Calculated properties

Q: What does ωB97M-V/C-PCM//B3LYP-D4 give for the H₂PO₄⁻-assisted Si–O hydrolysis step in the aqueous etching of SiO₂ (modeled by the Si(OH)₂F-OSiH₃ cluster) (microsolvated by 3 extra waters, 1 mol/L etchant, associative route) (remark: this method missed its lab check)?
A: The ΔG(separated reactants → reactant complex) at 25 °C is -7.8 kJ mol⁻¹, the G_rel of the 1st TS (forming Si–O bond, 25 °C, zero at separated reactants) is 37.9 kJ mol⁻¹, the Gibbs free energy of the first intermediate (adduct) relative to the separated reactants at 25 °C is 24.1 kJ mol⁻¹, the Gibbs energy ΔG of the 2nd intermediate (addition complex) relative to the infinitely separated reactants at 25 °C is 22.5 kJ mol⁻¹, the Gibbs free energy change from the isolated reactants to the third transition state (coupled Si-O cleavage and H transfer) at 25 °C is 47.1 kJ mol⁻¹ and the G_rel of the product complex (25 °C, reference: infinitely separated reactants) is 14.9 kJ mol⁻¹.

Q: What does ωB97X-D3(BJ) give for the gas-phase oxidative addition Ru(chd)(CO)2 + SiH2Cl2 → Ru(SiH2Cl)(chd)Cl(CO)2 (chd: 1,3-cyclohexadiene)?
A: The Si···Cl separation in the product after cleavage of this bond is 2.86 Å, the Mayer bond order (MBO) of the cleaved Si–Cl bond in the product is 0.11, the Ru-Si distance in the product (new bond) is 2.34 Å, the Mayer's bond order for the new ruthenium-silicon bond in the reaction product is 0.88, the Ru-Cl distance in the product (new bond) is 2.43 Å and the Mayer's bond order for the new ruthenium-chlorine bond in the reaction product is 0.79.

Q: What does ωB97M-V//ωB97X-D3(BJ) give for the gas-phase dissociative ionization e⁻ + InH(NEtMe) → InH + NEtMe⁺ (rearranged) + 2 e⁻ (remark: not checked against measurements)?
A: The 0 K thermochemical limit for the reaction is 6.24 eV.

Q: What does r2SCAN+rVV10 give for atomic H adsorbed on bare Ge(111), with adatoms and rest atoms (2×2) (at an adsorbate coverage of 0.60 per square nanometre) (remark: the gap nearly closes, so it's sensitive to the cell and method)?
A: The length of the shortest adsorbate-to-surface H-Ge bond is 1.54 Å.

Q: What does CCSD(T)//ωB97X-D3(BJ) give for the gas-phase dissociative electron attachment e⁻ + NiPr2 → NiPr + iPr⁻ (parent molecule: diisopropylaminyl radical) (remark: not checked against measurements)?
A: The 0 K thermochemical limit for the reaction is 3.34 eV.

Task: estimate the DFT (LDA) result for Pca2₁ HfO₂ ((001) film with εxx = εyy = 0% in the film plane, monodomain, index 1 for the long axis, index 3 for the polarization direction relative to fluorite) (remark: not checked against measurements).
Answer: stress-form piezoelectric constant (e33) -1.47 C/m2, stress-form piezoelectric constant (e31) -1.27 C/m2, stress-form piezoelectric constant (e32) -1.36 C/m2, stress-form piezoelectric constant (e15) -0.16 C/m2 and stress-form piezoelectric constant (e24) 0.71 C/m2

Task: estimate the LAK on r2SCAN geometries result for an O atom (neighbours Zn at 1.94 Å (which has 5 O), In at 2.00 Å (5 O), In at 2.08 Å (5 O); 3.76 Å from the defect) at interstitial H (charge -1; as H on metal; nearest metals In at 1.7 Å, Zn at 2.4 Å, Zn at 2.4 Å, Zn at 2.5 Å and In at 2.8 Å) in amorphous InGaZnO_x (In/Ga/Zn molar ratio 3/1/2) (remark: such values missed their lab check; a learned potential made the glass; usually not the lowest form at this charge; the sign means little, as η is near 1).
Answer: oxygen-17 quadrupolar coupling C_Q 3.64 MHz and η (EFG) 0.93

Q: What does ωB97X-D3(BJ) give for gaseous SnH2Me2⁺ (doublet, cation of: dihydridodimethyltin)?
A: The Hirshfeld charge q(Sn) is 0.69 e, the net Hirshfeld charge on each monatomic H ligand of the central Sn is -0.02 e, the least positive Hirshfeld charge on one methyl ligand is 0.05 e, the q_max (Hirshfeld, single CH3 ligand) is 0.30 e, the Hirshfeld atomic spin population of tin is 0.20 and the Hirshfeld ρs per terminal H at the central Sn is 0.01.

Q: What does r2SCAN ΔSCF give for a Si atom (bonded to 3 O at 1.66 to 1.67 Å and 1 Mo at 2.62 Å; 2.1 Å into the amorphous SiO2 from the electrode's outer plane) in a stack of metal-insulator-metal stack (amorphous SiO₂, Mo(110) electrodes, O excess of 1.8 atoms/nm²) (remark: atoms' shifts narrowly missed their lab check; one small model of the interface; the stack has a lower, rebuilt form; the shift's zero is unsure by a few tenths of an eV; the frozen core made Si's shifts 12% too large in test molecules)?
A: The Si 2p binding energy shift relative to the average in amorphous SiO₂ at 3 to 5.5 Å from the metal is -2.12 eV.

Task: estimate the LAK on r2SCAN geometries result for InGaZnO4 (R3m) with Zr on 25% of the In sites (3.1×10²¹ cm⁻³) (crystal with Ga and Zn in separate layers, periodic array of neutral dopants, at the undoped r2SCAN lattice, no spin-orbit coupling) (remark: the same calculation in HSE06 missed its lab check; the Fermi level is uncertain).
Answer: EF relative to the VB edge 3.920 eV and doping-induced increase in optical bandgap 1.947 eV

Q: What does ωB97M-V//r2SCAN+rVV10 give for ClF3 adsorbed on Si(100)-(2×1), with one NH2 and one H on each dimer, and every NH2 on the same side of the row (coverage 0.85 per nm², reacted: split into Cl (on Si) and 3 × F (on Si), 3 Cl-F bonds opened) (remark: not checked against measurements; other products may be lower)?
A: The reactive adsorption energy relative to the gas-phase molecule (negative = exothermic) is -11.79 eV.

Q: What does DFT-HSE06 give for interstitial O in bixbyite In2O3 [Ia-3] (in its lowest form at each charge) (remark: not checked against measurements)?
A: The defect relaxation volume in charge state +1 at EF = E_VBM is 9.8 Å3 and the relaxation volume (charge state +1, electron reservoir at the CBM) is 15.8 Å3.

Q: What does rev-vdW-DF2 give for the reaction TaBr* → Ta* + Br* on N-terminated ε-TaN(10-11) (remark: this method puts whole depositions too far uphill)?
A: The ΔE_rxn (species adsorbed separately) is 0.40 eV.

Task: estimate the dielectric-dependent range-separated hybrid r2SCAN result for substitutional Re on the S site in freestanding 2H-MoS2 monolayer (remark: a charge is only barely stable; such values missed their lab check).
Answer: acceptor ionization energy (0/-1) 2.71 eV, (0/-1) charge transition level below the CBM 0.04 eV and CTL (0/-1) w.r.t. vacuum -3.95 eV

Q: What does DFT-r2SCAN give for polar orthorhombic (Pca21) HfO2 with Er on 18.8% of the cation sites and compensating vacancies on 4.69% of the O sites (stress-free, one quasi-random Hf26Er6O61 cell, single domain, axis 1 the long one and 3 along the polarization as counted from fluorite) (remark: not checked against measurements; the polar phase is strongly distorted)?
A: The elastic stiffness C44 is 74 GPa, the elastic stiffness C55 is 59 GPa and the elastic stiffness C66 is 82 GPa.

Task: estimate the HISS result for a substitutional fluorine impurity (F_O) in an amorphous oxide of In and Zn in the atomic ratio 5:1 (O site originally coordinated by two Zn at 1.86 and 1.98 Å and one In at 2.04 Å) (remark: a learned potential made the glass; not checked against measurements; one site in one model).
Answer: incorporation energy of ½F₂ into the O vacancy (initial charge 0, final charge +1, Fermi energy at the CBM, negative if exothermic) -3.76 eV and incorporation energy of ½F₂ into the O vacancy (initial charge +2, final charge +1, Fermi energy at the CBM, negative if exothermic) -4.97 eV